Simulation summary

We ran HSE on a Mg-on-Al substitution in sapphire (aluminum(III) oxide) (charge +1, spin 1, about C1 symmetry, nucleus: Al with 6 O at 1.83 to 1.99 Å, 6.6 Å from the atom with the most spin) (remark: the isotropic part lacks core polarization) and found that its isotropic ²⁷Al HFCC is -11.6 MHz and its ²⁷Al anisotropic hyperfine constant b (A∥ = a + 2b) is 0.43 MHz.
We ran PBEsol on HSE06 geometries on Ir on Al's site in wurtzite AlN (P63mc) (charge +1, spin 1/2, about C1 symmetry, nucleus: Al with 4 N at 1.87 to 1.88 Å, 3.25 Å from the atom with the most spin) (remark: the isotropic part lacks core polarization) and found that its isotropic ²⁷Al HFCC is 22.5 MHz and its ²⁷Al anisotropic hyperfine constant b (A∥ = a + 2b) is 2.17 MHz.